Zr2Si [I4/mcm], interstitial O next to a vacancy of Zr
functional: LAK + defect scattering theory
remark: not checked against measurements
residual resistivity in the dilute limit (averaged over directions): 85.1 μΩ cm per at.%